| formula | symmetry | system | functional | remark | result |
|---|---|---|---|---|---|
| Mo3Si(110) surface reaction SiBr4* → SiBr3* + Br* (Si-terminated slab, 11.8 at./nm² of preadsorbed Si) | - | 1.35 nm² cell | r²SCAN+rVV10//rev-vdW-DF2 | the same calculation in rev-vdW-DF2 missed its lab check on clean surfaces' barriers; the saddle is mainly another motion than the bond's breaking; it binds differently on the clean surface; the clean surface's value is doubtful | transition-state energy relative to that on the clean surface, both referenced to the gas phase 0.36 eV |
| a single Ru adatom at an A step (with a square microfacet) of Os(0001) | - | - | transition-state theory on PBEsol with r²SCAN+rVV10's prefactor | the same calculation in r2SCAN+rVV10 missed its lab check on barriers | k_terrace per path for hopping (T = 25 °C) 0.26 s⁻¹; k_terrace per path for hopping (T = 100 °C) 120 s⁻¹; k_terrace per path for hopping (T = 250 °C) 120000 s⁻¹; k_terrace per path for hopping (T = 400 °C) 5.8e+06 s⁻¹ |
| amorphous gallium-zinc oxide (1:5 Ga:Zn) | - | O atom (neighbours Zn at 1.95 Å (which has 4 O), Zn at 2.00 Å (4 O), Zn at 2.01 Å (4 O), Zn at 2.02 Å (4 O)), defect-free, quenched sample 3, 1 eV broadening, energy scale calibrated to ZnO's measured peak | LAK with a full core hole on r²SCAN geometries | not checked against measurements; a learned potential made the glass | cross section at the 1st of 4 maxima in the O K-edge NEXAFS spectrum 1.05 Mb; X-ray absorption cross-section σ at the 2nd of 4 O K-edge peaks 0.91 Mb; maximum cross-section of the 3rd of 4 peaks in the O K-edge absorption spectrum 0.47 Mb; oxygen K-edge X-ray absorption cross section at peak 4 of 4 0.46 Mb |
| Si3H8 on Co/Si-terminated CoSi(100) + 1.3 iPr-amd/nm² precoverage | - | 1.56 nm² cell, iPr-amd: N,N'-diisopropylacetamidinate | RPBE//rev-vdW-DF2 | the same calculation in rev-vdW-DF2 missed its lab check on clean surfaces; an adsorbate has partly split; an adsorbed state may be short-lived; it may split as it lands | adsorption energy (negative values indicate binding) -1.08 eV |
| 4H-SiC | P63mc | Si-on-C antisite adjacent to a vanadium-for-Si substitution, 4H polytype, charge -1, spin 1, on the quasi-cubic site of C and the quasi-cubic site of Si, about C3v symmetry, nucleus: V with 4 C at 2.00 to 2.42 Å and 4 Si at 2.28 to 2.65 Å, part of the defect and with the most spin | PBEsol on HSE06 geometries | not checked against measurements | ⁵¹V quadrupolar coupling constant 1.64 MHz |
| the reaction Al(CH3CH(CH2)CH3)2* + NiCl2* → Al(CH3CH(CH2)CH3)2Cl* + NiCl* on Al-terminated NiAl(100) | - | - | rev-vdW-DF2 | this method puts whole depositions too far uphill | ΔEr (each adsorbed species calculated separately) 0.07 eV |
| the reaction Ru(CH3)Cp(CO)2* → Ru(cyclo[CCHCHCHCH])(CH3)(CO)2* + H* on Ru(0001) precovered with 1.9 (Cp) per nm² | - | 1.59 nm² cell | harmonic transition-state theory on optB88-vdW//rev-vdW-DF2 | the same calculation in rev-vdW-DF2 missed its lab check on clean surfaces' barriers; may be too fast, as any rise to the separated fragments isn't counted | log10 k_fwd (s⁻¹) at 200 °C 9.4; log10 k_fwd (s⁻¹) at 300 °C 9.9; log10 k_fwd (s⁻¹) at 400 °C 10.4; log10 of the reactive sticking probability at 300 °C, assuming no blocking by the layer 0.0 |
| surface decomposition of AlHI2* to AlHI* + I* on the Al termination of Ni2Al3(10-11) | - | - | r²SCAN+rVV10//rev-vdW-DF2 | the same calculation in rev-vdW-DF2 missed its lab check | barrier height from the adsorbed reactant to the transition state 0.21 eV; ETS relative to the gas-phase reactant -2.61 eV |
| an O vacancy near the interface of HfO2 on Ge(001) | - | 2.4 Å into the amorphous HfO2 from interface 1, the upper (001) face of Ge against HfO2, total charge +1, reaction: H in the O vacancy → the vacancy + H on a nearby anion | HISS + transition-state theory with a kT/h prefactor | one path at one site in one model; more than one step, with one saddle converged; a lower spin state wasn't relaxed; not checked against measurements | common logarithm of the forward rate coefficient in s⁻¹, with zero-point correction, at 125 °C -20.0; common logarithm of the forward rate coefficient in s⁻¹, with zero-point correction, at 400 °C -6.3 |
| gas-phase abstraction W((CH3)3CN)2(N(CH3)2)2 + H → W((CH3)3CN)2(CH3NCH2)(N(CH3)2) + H2 | - | - | r²SCAN-D4//ωB97X-D3(BJ) | the same calculation in ωB97M-V missed its lab check on activation energies | 298 K activation enthalpy for the doublet channel measured from the separated-reactant asymptote -18.9 kJ/mol |
| near-interface Si dangling bond with three Si back-bonds at HfO2/Si(001) | - | 0.7 Å into the Si from interface 2, the lower (001) face of Si against HfO2, total charge 0, reaction: Si-H + NH3 → Si-NH2 + H2 | r²SCAN | one path at one site in one model; an end point may not be fully relaxed; not checked against measurements | IS energy vs. isolated neutral passivated site + NH3(g) -0.58 eV |
| bare monoclinic ZrO2(-111) | - | surface Zr atom (bonded to 6 O, and to O and C of the adsorbate; 0.9 Å below the adsorbate-free surface's top heavy atom) beside intact adsorbed CO2, coverage 0.75 per nm² | r²SCAN ΔSCF on r²SCAN+rVV10 geometries | its lab check passed, but had no case like this; its calibration, in a metal, may not carry over; less sure for a transition metal in a compound | Zr 3d5/2 core-level binding energy (CLBE, from the surface's pre-adsorption vacuum level, aligned to one measured peak) 186.97 eV |
| a-InGaZnO4 with OH coverage of 6.9 nm⁻² | - | surface O atom (bonded to Ga, and to W of the adsorbate; 0.5 Å below the adsorbate-free surface's top heavy atom) beside the adsorbed product of the step O-H* + O-W(NtBu)2(NMe2)* → (O)2W(NtBu)2* + HNMe2 (earlier: W(NtBu)2(NMe2)2 binds at O-H and loses NMe2 as HNMe2), coverage 0.86 per nm² | r²SCAN+rVV10 | one small patch, and a learned potential made the glass; the surface is metastable, as it has a lower form; the product may have lower forms | bond length d(O-Ga) 1.84 Å; d(O–W_ads) 1.87 Å |
| RuSi | Pm-3m | randomly distributed substitutional C on Ru sites, 6.1 per 100 lattice sites, or 12% of the Ru sites, atoms at rest, averaged over directions | LDA + Kubo-Greenwood on PBEsol geometries | the lattice partly rebuilt itself on relaxing | ρ0 144 uOhm cm; ratio of residual resistivity ρ0 to defect content 23 μΩ cm per % of sites |
| hexagonal La2O3 | P-3m1 | N on O's site next to a vacancy of La, charge -3, spin 1/2, on the O site with 6 La at a mean 2.73 Å, about C1 symmetry, nucleus: O with 3 La at 2.28 to 2.31 Å, 3.44 Å from the atom with the most spin, mean of 2 alike | DD-PBE0 on HSE06 geometries | the sign means little, as η is near 1 | CQ(¹⁷O) 0.98 MHz |
| baddeleyite-type HfO2 | - | Mg(Hf)–Nb(Hf) center, charge 0, spin 1/2, about C1 symmetry, nucleus: Hf with 7 O at 2.03 to 2.23 Å, 2.17 Å from the atom with the most spin | HSE06 | this charge is never the stable one | N↑ − N↓ in the atom's Voronoi cell -0.011 electrons; net s-electron spin within the atom's projector augmented-wave sphere -0.001 electrons; p-projected spin magnetization within the atom's PAW sphere -0.001 electrons; d-orbital spin population in the atom's PAW sphere -0.012 electrons |
| the reaction SiH3Cl* → SiH2Cl* + H* on Si-terminated IrSi(011) (axes b < a < c) precovered with 5.1 F per nm² | - | 1.57 nm² cell | r²SCAN+rVV10//rev-vdW-DF2 | the same calculation in rev-vdW-DF2 missed its lab check on clean surfaces' barriers; it may split as it lands | barrier height from the adsorbed reactant to the transition state 0.03 eV |
| amorphous indium-gallium oxide (3:1 In:Ga) | - | 11 non-hydroxyl O atoms (those within 4 Å of the defect) at interstitial H (charge -1; as a hydroxyl; nearest metals Ga at 2.4 Å, In at 2.4 Å, In at 2.5 Å, In at 2.7 Å and In at 3.5 Å) | r²SCAN | not checked against measurements; a learned potential made the glass; metals trap two of the electrons, and in HSE06 such forms are almost never as stable as charge +1; includes a lasting rearrangement of the glass; without the cell's charged background, about 0.2 eV higher per unit of positive charge | initial-state contribution to the mean oxygen 1s binding-energy shift from the same atoms in the absence of the defect -0.15 eV |
| hydroxylated (101) face of α-cristobalite SiO2 with 4.9 OH nm⁻² present as single silanols | - | band of the antisymmetric C-H stretch of CH3 bonded to C (one mode per cell) at the reacting site after the step Hf-O-H* + ZnEt2 → Hf-O-ZnEt* + C2H6 (earlier: HfCl4 binds at O-H and loses Cl as HCl, then H2O replaces the grafted group's Cl with OH, releasing HCl (three times)), 1.6 nm² cell | PBEsol | not checked against measurements; another conformer than in r2SCAN+rVV10; the product may have lower forms; rough, from few k-points | IR intensity per cell summed over both in-plane directions 23 km/mol |
| short-circuited Pt(111)/wurtzite Al0.67Sc0.33N(0001)/Pt(111) capacitor | - | 8 cation planes thick, ordered alloy with zigzag chains of the rarer cation, fcc Pt strained to fit the film, single domain, with 1/3 F added for each outermost cation at its top interface, polarized away from the top interface | PBEsol on r²SCAN+rVV10 geometries | not checked against measurements; an interface reacted | ΔΦBn (top interface, vs. stoichiometric interface) 0.20 eV |
| TiO2 | P42/mnm | cleavage fracture on (001) planes, rutile-type structure, cut between atomic planes 1.48 Å apart, with Ti and O outermost on both sides | r²SCAN | on a k-mesh that may miss the band edges | calculated band gap at a rigid opening of 0.15 Å 2.17 eV; calculated band gap at a rigid opening of 0.3 Å 2.14 eV; calculated band gap at a rigid opening of 0.45 Å 2.13 eV; calculated band gap at a rigid opening of 0.49 Å 2.12 eV; calculated band gap at a rigid opening of 0.6 Å 2.12 eV; calculated band gap at a rigid opening of 0.8 Å 2.10 eV |
| homogeneous gas-phase addition reaction W((CH3)3CN)2(N(CH3)2)2 + CH3OH → W((CH3)3CNH)((CH3)3CN)(N(CH3)2)2(CH3O) | - | - | ωB97X-D3(BJ) | - | W Hirshfeld charge (product) 0.69 e |
| cubic diamond (C) | - | Zr(C), net spin 0 μB at charge 0 and 1 μB at charge -1 | r²SCAN | - | ΔQ in the one-dimensional configuration coordinate diagram (0/-1) 4.41 amu^½ Å; maximum ionic displacement between the 0 and -1 charge states 0.43 Å |
| aqueous cleavage of the Sn-O bond of Sn(OH)3-OIn(OH)2(H2O) (a cluster model of an oxide of In, Ga, Zn or Sn, such as IGZO or ITO) by HF with H3O⁺ | - | 3 further explicit waters, etchant at 1 mol/L, its parts already together, a path on which the metal first binds the new group | ωB97M-V/SMD//B3LYP-D4 | this method missed its lab check; in ωB97M-V/SMD it lies below a neighboring minimum, so is no barrier from that side; includes the metal's uptake of water; the metal may hold too few waters; forms with a further bridge, which can be much lower, were left out | ΔG(separated reactants → TS2) at 25 °C with 2 H transfers in TS2 -136.6 kJ/mol |
| fourth intermediate in the aqueous cleavage of the Si-N bond of Si(NH2)F2-NHSiH3 (a cluster model of silicon nitride) by H3PO4 with H3O⁺ | - | 3 further explicit waters, etchant at 1 mol/L, its parts already together, associative path; at this point: adduct | ωB97M-V/SMD//B3LYP-D4 | - | WBI of the Si–N bond to the leaving group 0.46; IAO atomic charge at the Si centre 1.89 e; intrinsic atomic orbital (IAO) charge of the departing nitrogen -0.92 e |
| ZB InP | - | Mg(In)–Va(P) center, charge +1, spin 1/2, about C3v symmetry, nucleus: In with 4 P at 2.55 to 2.59 Å, 4.02 Å from the atom with the most spin, mean of 6 alike | r²SCAN on HSE06 geometries | this charge is never the stable one | N↑ − N↓ in the atom's Voronoi cell 0.006 electrons |
| GaAs(110) (clean surface) | - | etch step *AsH2 + *AsH → *As + AsH3(g) (AsH3 forming from AsH2 and a neighbouring AsH; once the site has reacted with 3 HBr), 1.35 nm² cell | transition-state theory on HSE06-D3(BJ)//r²SCAN+rVV10 | not checked against measurements; the initial surface may have a lower form; the products lie above the transition state | log10 of the first-order rate constant (s⁻¹) for crossing the reaction barrier at 25 °C 4.0; log10 of the first-order rate constant (s⁻¹) for crossing the reaction barrier at 250 °C 7.6; log10 of the first-order rate constant (s⁻¹) for crossing the reaction barrier at 600 °C 9.6 |
| alpha-Al2O3 | R-3c | La(Al)–O(i) center, charge +1, spin 1/2, about C1 symmetry, nucleus: O with 4 Al at 1.86 to 2.02 Å, 2.34 Å from the atom with the most spin | r²SCAN on HSE06 geometries | in a test radical the isotropic part was over 25% off the all-electron value | isotropic part of the ¹⁷O hyperfine tensor -25.0 MHz; ¹⁷O dipolar hyperfine coupling T (A∥ = a_iso + 2T) -18.5 MHz |
| amorphous In-Zn oxide (In:Zn = 1:1) | - | In atom (bonded to 6 O; 3.67 Å from the defect) at an O vacancy (charge +2; the missing O was bonded to 2 In and 2 Zn; nearest metals Zn at 2.1 Å, In at 2.3 Å, Zn at 2.5 Å, In at 3.0 Å and In at 3.6 Å) | LAK on r²SCAN geometries | such values missed their lab check, which had only other elements; a learned potential made the glass; includes a lasting rearrangement of the glass | ¹¹⁵In quadrupole coupling C_Q (eQV_zz/h) -76 MHz |
| uncovered MgO(100) substrate | - | one impact of a neutral 35 eV Ar atom, incident along the normal, aimed at a point 0.1 Å from the highest atom, which is O, on a line that passes 0.09 Å from O at the top and 0.10 Å from Mg 2.1 Å below the top, slab at 0 K, depths below the host's highest atom, negative above it | r²SCAN molecular dynamics | one trajectory, not a mean | projectile nearest-neighbour distance after 1 fs 3.52 Å; projectile nearest-neighbour distance after 6 fs 2.87 Å; projectile nearest-neighbour distance after 11 fs 2.23 Å; projectile nearest-neighbour distance after 16.3 fs 1.68 Å; projectile nearest-neighbour distance after 19.9 fs 1.51 Å; projectile nearest-neighbour distance after 23.9 fs 1.61 Å |
| a-ZnSnO3 | - | one H2 molecule, at one cell's bottleneck, centred 1.52 Å from the nearest atom of the undisturbed glass, closest contact H to O 1.85 Å | r²SCAN on r²SCAN+rVV10 geometries | not checked against measurements; a learned potential made the glass; bonds of the glass change; for the intact gas, which may also react with the glass; one of the path's saddles is unconfirmed, so the barrier may be too low; a lower path may be missing | ETS − E_gas for permeation (TS: highest point of the easiest path through the glass, gas: free-gas reference state) 1.79 eV; ETS − E_min for diffusion (TS: highest point of the easiest path through the glass, min: lowest-energy site) 1.54 eV |
| tetragonal GeO2 | - | Rh(Ge), net spin 2 μB at charge +1 and 1 μB at charge 0 | DD-r²SCAN | such barriers missed their lab check, and real ones can be far lower | classical hole-capture energy barrier from the crossing of the configuration-coordinate curves, initial charge 0 0.06 eV; Marcus barrier for hole capture in charge state 0 0.05 eV |